Within r2SCAN+rVV10 with HSE06 band edges, R-3m KHoS2(10-14) on Fd-3m Ge(110) (remark: 4f levels left out) is found to have a valence band offset ΔE$_v$ (positive if lower in Ge) of -2.16 eV and a conduction band offset ΔE$_c$ (positive if lower in Ge) of 0.354 eV.